DFT results

Formula; Method; Interface dipole potential step ΔV [eV]
Fm-3m TiC(100) on Ia-3 In2O3(100); r2SCAN+rVV10; -0.83
RhTe (10-11)/As2Se3 (010) stack; r2SCAN+rVV10; 0.12